| crystal | space group | system | theory | remark | result |
|---|---|---|---|---|---|
| ordered Ga$_{0.25}$Al$_{0.75}$P | P-43m | iridium-for-gallium substitution (IrGa), ordered alloy | r2SCAN | the spin is unsure | number of unpaired electrons (q = +2) 0.0; number of unpaired electrons (q = +1) 1; number of unpaired electrons (q = -1) 3; m$_{loc}$(Ir), q = +1, PAW-sphere projection 0.37 μB; m$_{loc}$(Ir), q = -1, PAW-sphere projection 1.23 μB |
| ordered Mg$_{0.75}$Cd$_{0.25}$Te | P-43m | platinum interstitial (Pt$_{\mathrm{i}}$), ordered alloy | r2SCAN+rVV10 | the spin is unsure; a lower state may be missing | number of unpaired electrons (q = +1) 1; number of unpaired electrons (q = 0) 0.0; number of unpaired electrons (q = -1) 1; number of unpaired electrons (q = -2) 0.0; m$_{loc}$(Pt), q = +1, PAW-sphere projection 0.35 μB; m$_{loc}$(Pt), q = -1, PAW-sphere projection 0.18 μB |
| c-boron arsenide | - | iridium-for-boron substitution (IrB) | r2SCAN | the spin is unsure | number of unpaired electrons (q = +2) 0.0; number of unpaired electrons (q = +1) 1; number of unpaired electrons (q = 0) 0.0; number of unpaired electrons (q = -1) 1; m$_{loc}$(Ir), q = +1, PAW-sphere projection 0.36 μB; m$_{loc}$(Ir), q = -1, PAW-sphere projection 0.34 μB |
| zircon-type hafnium silicate | - | nitrogen interstitial (N$_{\mathrm{i}}$) | r2SCAN | the spin is unsure; a lower state may be missing | number of unpaired electrons (q = +5) 0.0; number of unpaired electrons (q = +4) 1; number of unpaired electrons (q = +3) 0.0; number of unpaired electrons (q = +1) 0.0; number of unpaired electrons (q = 0) 1; number of unpaired electrons (q = -1) 0.0 |
| GaAlSb2 | P-4m2 | Ir on Al's site, an ordered alloy | r2SCAN+rVV10 | the spin is unsure; a lower state may be missing | number of unpaired electrons (q = +1) 1; m$_{loc}$(Ir), q = +1, PAW-sphere projection 0.35 μB |
| tetragonal PTO | P4mm | rhodium-for-lead substitution (RhPb) | r2SCAN | the spin is unsure | number of unpaired electrons (q = 0) 1; number of unpaired electrons (q = -1) 0.0; m$_{loc}$(Rh), q = 0, PAW-sphere projection 0.75 μB |
| wurtzite CdS | P63mc | Pd on Cd's site | r2SCAN+rVV10 | the spin is unsure | number of unpaired electrons (q = +1) 3; number of unpaired electrons (q = 0) 2; number of unpaired electrons (q = -1) 1; m$_{loc}$(Pd), q = +1, PAW-sphere projection 1.15 μB; m$_{loc}$(Pd), q = 0, PAW-sphere projection 1.00 μB; m$_{loc}$(Pd), q = -1, PAW-sphere projection 0.60 μB |
| normal spinel magnesium aluminate | - | tantalum-for-magnesium substitution (TaMg) | r2SCAN | the spin is unsure | number of unpaired electrons (q = +3) 0.0; number of unpaired electrons (q = +2) 1; number of unpaired electrons (q = +1) 2; number of unpaired electrons (q = 0) 3; number of unpaired electrons (q = -1) 2; m$_{loc}$(Ta), q = +2, PAW-sphere projection 0.74 μB |